CCSD(T)//ωB97X-D3(BJ) predicts that the gas-phase dissociative electron attachment e⁻ + TeMe(NiPr2) → TeMe⁻ + NiPr2 (remark: not checked against measurements) has a minimum energy thermochemically required for the reaction at 0 K of 0.06 eV.

CCSD(T)//ωB97X-D3(BJ) gives the gas-phase dissociative ionization e⁻ + SiCl3(OtBu) → SiCl2(OtBu)⁺ + Cl + 2 e⁻ (remark: not checked against measurements) a minimum energy thermochemically required for the reaction at 0 K of 11.73 eV.

ωB97M-V//ωB97X-D3(BJ) predicts that the gas-phase ion-pair formation e⁻ + TiCl3(hfac) → TiCl2(hfac)⁺ + Cl⁻ + e⁻ (hfac: hexafluoroacetylacetonato) (remark: not checked against measurements) has a minimum energy thermochemically required for the reaction at 0 K of 7.26 eV.

ωB97M-V//ωB97X-D3(BJ) gives the gas-phase dissociative electron attachment e⁻ + SbMe2(NEtMe) → SbMe2⁻ + NEtMe (remark: not checked against measurements) a minimum energy thermochemically required for the reaction at 0 K of 1.35 eV.

B2GP-PLYP-D3(BJ)//ωB97X-D3(BJ) gives the gas-phase dissociative ionization e⁻ + PdF(acac) → Pd(acac)⁺ + F + 2 e⁻ (acac: acetylacetonato) (remark: not checked against measurements) a minimum energy thermochemically required for the reaction at 0 K of 10.95 eV.

r2SCAN-D4//ωB97X-D3(BJ) gives the gas-phase dissociative electron attachment e⁻ + BCl2(hfac) → BCl2 + hfac⁻ (hfac: hexafluoroacetylacetonato) (remark: not checked against measurements) a minimum energy thermochemically required for the reaction at 0 K of 1.24 eV.

CCSD(T)//ωB97X-D3(BJ) predicts that the gas-phase dissociative electron attachment e⁻ + AlCl3(thf) → AlCl2(thf)⁻ (as loosely held pieces) + Cl (thf: tetrahydrofuran) (remark: not checked against measurements) has a minimum energy thermochemically required for the reaction at 0 K of 3.91 eV.

PBE0-D3(BJ)//ωB97X-D3(BJ) predicts that dissociative ionization of gaseous Fe(OAc)3 by electron impact to give Fe(OAc)2, rearranged OAc⁺ and 2 outgoing electrons (remark: not checked against measurements) has a minimum energy thermochemically required for the reaction at 0 K of 10.64 eV.